With MS0, we obtain for KRbCl2F2 (No. 63) an alloy formation enthalpy from the I4/mmm parent compounds RbClF and KClF of 6.011 meV/atom.